Computed values

ordered NaAgSe0.25S0.25Te0.5 [I4mm, #107], (001) in-plane biaxial strain of +1.2% by DFT-r2SCAN => strain energy per atom 1.133 meV per atom, ⟨σ∥⟩ (tension positive) 0.684 GPa